DFT results

crystal; system; theory; 4th shortest B···O contact distance among O atoms adjacent to B or to its initial position [Å]; stretching constant k(B–O) for the 4th nearest O among atoms neighboring B or its starting site [eV/Å²]; 5th shortest B···O contact distance among O atoms adjacent to B or to its initial position [Å]; stretching constant k(B–O) for the 5th nearest O among atoms neighboring B or its starting site [eV/Å²]; 6th shortest B···O contact distance among O atoms adjacent to B or to its initial position [Å]; stretching constant k(B–O) for the 6th nearest O among atoms neighboring B or its starting site [eV/Å²]
bixbyite In2O3; B_In defect, host In site symmetry: C2, defect charge: +2, relaxed B position: off-site; r2SCAN; 1.55; 3.5; 2.51; 1.2; 3.23; -0.6